{"formula": "NiCoO2", "sg": "R-3m", "case": "(11-20) surface, 7.0 Å film", "xc": "DFT (PBEsol)", "mean distance to the nearest neighbour [Å]": 1.801, "distance between the film's outermost nuclei [Å]": 5.447, "shortest distance between two atoms [Å]": 1.768}